At the r²SCAN level, monoclinic Li2CdSnSeSTe2 [No. 8] shows a mean distance from the Li site to its 4 nearest neighbours of 2.623 Å.
According to r²SCAN, Ca4Pd4LiZn [C2/m] has a mean distance from the Li site to its 4 nearest neighbours of 2.639 Å.